[PBE] LuScTa2O8 (P2), +0.75% uniaxial strain along [001]: unit-cell edge length a = 4.921 Å, b-axis lattice constant = 5.783 Å, c-axis lattice parameter = 5.255 Å, ρ = 7.888 g/cm³, mean nearest-neighbour distance = 1.980 Å, smallest first-neighbour distance of lutetium = 2.186 Å
[PBE+U] TlSbVO4 (P4322): unit-cell edge length a = 6.868 Å, c-axis lattice parameter = 9.706 Å
[PBE] ScBN2 (Cm): unit-cell edge length a = 13.66 Å, b-axis lattice constant = 2.688 Å, c-axis lattice parameter = 7.053 Å, ρ = 3.339 g/cm³, mean nearest-neighbour distance = 1.709 Å, angle between the a and c axes of the conventional cell = 105.1 deg
[PBE+D3(BJ)] Bi3SbTe6 (R3m), -2% (0001) biaxial strain: unit-cell edge length a = 4.271 Å, c-axis lattice parameter = 61.62 Å, ρ = 7.748 g/cm³, mean nearest-neighbour distance = 3.066 Å, smallest first-neighbour distance of tellurium = 2.999 Å, maximum distance from Te to its first-shell neighbors = 3.224 Å
[PBE] CdZn3Te4 (Amm2), +0.8% uniaxial strain along [001]: unit-cell edge length a = 4.420 Å, b-axis lattice constant = 8.853 Å, c-axis lattice parameter = 12.67 Å, ρ = 5.488 g/cm³, mean nearest-neighbour distance = 2.695 Å, smallest first-neighbour distance of zinc = 2.660 Å
[PBEsol] CoPt2Ni3 (Cm): unit-cell edge length a = 11.06 Å, b-axis lattice constant = 2.635 Å, c-axis lattice parameter = 5.142 Å, ρ = 14.20 g/cm³, mean nearest-neighbour distance = 2.520 Å, angle between the a and c axes of the conventional cell = 102.7 deg
[PBEsol] La2MnFeO6 (R-3), +1% strain applied along the [0001] axis (remark: not the ground state): unit-cell edge length a = 5.506 Å, c-axis lattice parameter = 13.34 Å, ρ = 6.892 g/cm³, mean nearest-neighbour distance = 2.029 Å, smallest first-neighbour distance of oxygen = 1.930 Å, maximum distance from O to its first-shell neighbors = 2.021 Å
[PBE] ordered PbSe0.25S0.75 (Pm-3m): unit-cell edge length a = 6.065 Å, ρ = 7.474 g/cm³, mean nearest-neighbour distance = 3.032 Å, smallest first-neighbour distance of selenium = 3.032 Å, maximum distance from Se to its first-shell neighbors = 3.032 Å